Computed values

Compound; Symmetry; Theory; Result
Rb2CdSe2O6; R-3m; HSE06 hybrid DFT; magnetic moment per atom 0.00 μB/atom
Al3ZnCu5; P-62m; r2SCAN meta-GGA; enthalpy of formation -0.16 eV atom⁻¹
ScKSe2; R-3m; r2SCAN, of the electrons alone; "optical anisotropy Δn 0.443; refractive index n 2.412"
Os4BaNaP4; Cmmm; PBEsol, quasi-harmonic to first order; "DFT-PBEsol average linear TEC in the range 300–1000 K 14.0 ppm/K; αL (directional mean, 300 K, PBEsol) 13.4 ppm/K; thermodynamic Gruneisen parameter γth from PBEsol at T = 300 K 1.31"